Computed values

DFT-r2SCAN gives the (001) surface plane of Sr2Ga2O5 (strontium gallium oxide) (Pbca) a surface energy σ of 1.15 J m⁻².
DFT-r2SCAN gives the (101) surface plane of divanadium phosphide (Pnma) a surface energy σ of 2.17 J m⁻².
DFT-r2SCAN predicts that the (0001) surface plane of SbSiTe3 (R-3) has a surface energy σ of 0.04 J m⁻².
DFT-r2SCAN gives the (101) surface of TiMoB (Cmcm) a surface energy σ of 2.90 J m⁻².
DFT-r2SCAN gives the (10-12) surface plane of scandium monoselenide (P63/mmc) a surface energy σ of 0.93 J m⁻².
DFT-r2SCAN gives the (11-20) surface plane of CeCu2Zn3 intermetallic (P6/mmm) a surface energy σ of 1.33 J m⁻².
DFT-r2SCAN gives the (001) surface plane of GeO7Y3 (C2221) (remark: perhaps lowered by a distortion) a surface energy σ of 1.08 J m⁻².
r2SCAN+rVV10 predicts that the (110) surface of AgMg2GaTe4 (I-42m) has a surface energy σ of 0.43 J m⁻².
DFT-r2SCAN gives the (001) surface plane of ZrTaOs intermetallic (Imma) a surface energy σ of 2.92 J m⁻².
r2SCAN+U gives the (112) surface of Sr2NiWO6 (I4/m) a surface energy σ of 1.25 J m⁻².
DFT-r2SCAN predicts that the (001) surface plane of Fe3Zn5 intermetallic (P4/mmm) has a surface energy σ of 1.04 J m⁻².
DFT-r2SCAN gives the (130) surface of ScHf5Si4 (P4/m) a surface energy σ of 2.15 J m⁻².
DFT-r2SCAN predicts that the (103) surface plane of Sc5Ga2Bi intermetallic (I4/mcm) has a surface energy σ of 1.16 J m⁻².
DFT-r2SCAN predicts that the (10-11) surface plane of Tb2PbN (terbium lead nitride) (P63/mmc) has a surface energy σ of 1.14 J m⁻².
DFT-r2SCAN predicts that the (101) surface plane of TmHgO (thulium mercury oxide) (P4/nmm) has a surface energy σ of 0.93 J m⁻².
r2SCAN+rVV10 predicts that the (010) surface plane of As2STb3 (Immm) has a surface energy σ of 0.92 J m⁻².
r2SCAN+rVV10 predicts that the (10-10) surface plane of C2Hf3Si (P63/mmc) has a surface energy σ of 2.35 J m⁻².
DFT-r2SCAN predicts that the (102) surface plane of AsCuHTb (P4/nmm) has a surface energy σ of 0.99 J m⁻².
DFT-r2SCAN gives the (211) surface plane of NbVCr intermetallic (Imma) a surface energy σ of 2.89 J m⁻².
DFT-r2SCAN predicts that the (20-21) surface plane of ScRu6P4 (scandium ruthenium phosphide) (P-6m2) has a surface energy σ of 2.01 J m⁻².
DFT-r2SCAN gives the (110) surface of GaAlN2 (Pmc21) a surface energy σ of 2.13 J m⁻².
r2SCAN+U+rVV10 gives the (10-10) surface of BaTiF6 (R-3m) a surface energy σ of 0.46 J m⁻².
DFT-r2SCAN gives the (311) surface plane of strontium metatantalate (Pbcn) a surface energy σ of 0.98 J m⁻².
DFT-r2SCAN gives the (001) surface plane of lithium calcium silicate (I-42m) a surface energy σ of 1.03 J m⁻².